Calculated properties

Within HSE06 on r²SCAN geometries, a Zn atom (bonded to 4 O; to 5 O without the defect; 2.98 Å from the defect) at interstitial H (charge -1; as H on metal; nearest metals Zn at 1.7 Å, In at 1.9 Å, Zn at 3.0 Å, Ga at 3.3 Å and Ga at 3.5 Å) in low-density amorphous InGaZnO4 (5.53 g/cm³) (remark: such values missed their lab check; a learned potential made the glass; usually not the lowest form at this charge; the sign means little, as η is near 1) is found to have a nuclear quadrupole coupling constant C_Q of ⁶⁷Zn of 19.3 MHz.
An O atom (bonded to Mo) of intact adsorbed MoOCl4 on (101)-oriented α-cristobalite SiO2 with a single-silanol surface concentration of 4.9 × 10¹⁴ cm⁻² (surface concentration Γ = 0.61 nm⁻²) was studied in r²SCAN ΔSCF on r²SCAN+rVV10 geometries (remark: not checked against measurements), where its O 1s core-level shift with respect to Mo-bound O in gaseous MoOCl4 equals -1.13 eV, its O 1s CLS in the initial-state approximation, relative to O bonded to Mo in isolated MoOCl4 molecules equals -0.35 eV and its screening term in ΔE_B(O 1s) relative to Mo-bound O in MoOCl4(g) equals -0.78 eV.
Within harmonic transition-state theory on optB88-vdW//rev-vdW-DF2, the reaction Ru(EtCp)2* → Ru(cyclo[C(CHCH3)CHCHCHCH])(EtCp)* + H* on Ru(10-11) (remark: the same calculation in rev-vdW-DF2 missed its lab check on barriers) is found to have a log10 k_f(200 °C) in s⁻¹ of 8.8, a log10 k_f(300 °C) in s⁻¹ of 9.5, a log10 k_f(400 °C) in s⁻¹ of 10.0, a log10 of the reverse rate constant in s⁻¹ at 300 °C, per site at unit coverages of -15.0 and a reactive sticking coefficient at 300 °C (log10) of 0.0.